ordered Zr₀.₅Ti₀.₅S₂ [#125], P4/nbm symmetry prior to optimization by r²SCAN+rVV10 => energy of formation -1.5 eV/atom
ordered In₀.₅Ga₀.₅Se [#160] by PET-OMAD-S+D3(BJ) (machine-learned potential) => energy of formation -0.4 eV/atom
ordered Sn₀.₅Ge₀.₅Bi₂Se₂Te₂, two-dimensional crystal by GGA-PBE (remark: doubtful: it includes the strain energy of another functional's geometry) => energy of formation -0.2 eV/atom
La₃ScO₆ [#146] by GGA-PBE => energy of formation -3.3 eV/atom
HfRuTiN3 [Imm2] by r²SCAN (remark: doubtful: it includes the strain energy of another functional's geometry) => energy of formation -1.2 eV/atom
Y2Sc2AlN5 [Cm] by GGA-PBEsol => energy of formation -1.7 eV/atom
ordered ZrW₀.₅Mo₀.₅N₂ [#8] by r²SCAN => energy of formation -1.0 eV/atom
CsTiSSe [#25] by SevenNet-0 (machine-learned potential) => energy of formation -1.2 eV/atom
ordered KCl₀.₈I₀.₂ [#166] by GGA-PBEsol => energy of formation -1.9 eV/atom
ordered Sn₀.₅Ge₀.₅Se [#123] by r²SCAN => energy of formation -0.2 eV/atom
rock-salt VC [Fm-3m] by r²SCAN => energy of formation -0.6 eV/atom; vs experiment: formation enthalpy = -102.6 kJ/mol, or -0.5317 eV/atom (298 K)
Pd₃Si₂ [#187] by AM05 => energy of formation -0.4 eV/atom
MnFeCoGe [F-43m] by r²SCAN (remark: doubtful: it includes the strain energy of another functional's geometry) => energy of formation -0.1 eV/atom
ordered CdSnAs₀.₅P₁.₅ [#7] by GGA-PBE => energy of formation -0.1 eV/atom
Ti₃Ag [#221] by SCAN (remark: doubtful: it includes the strain energy of another functional's geometry) => energy of formation 0.0 eV/atom
WNb₄C₅ [#166] by MACE-MPA-0 (machine-learned potential) => energy of formation -0.4 eV/atom
LiAgB₂C₂ [#164] by SevenNet-l3i5 (machine-learned potential) (remark: doubtful: it relaxed to a cell whose proportions differ from the given one's by over 8%) => energy of formation -0.1 eV/atom
Mn₂NiPdSb₂ [#160] by GGA-PBEsol => energy of formation -0.2 eV/atom
Cs₂CuGaCl₆ [#164] by GGA-PBEsol => energy of formation -1.4 eV/atom
ordered Sn₁.₅Ge₀.₅C [#156] by PET-OMat-S (machine-learned potential) => energy of formation 0.7 eV/atom
AuAgPb₃ [#5] by MACE-MPA-0 (machine-learned potential) => energy of formation 0.0 eV/atom
CoAl2Cu [P-6m2] by GGA-PBEsol (remark: doubtful: it includes the strain energy of another functional's geometry) => energy of formation -0.1 eV/atom
ordered Hf₀.₂₅Zr₀.₇₅Se₂ [#1] by GGA-PBE (remark: doubtful: it includes the strain energy of another functional's geometry) => energy of formation -1.2 eV/atom
WMoIr₃Al₇ [#149] by MACE-MPA-0 (machine-learned potential) => energy of formation -0.4 eV/atom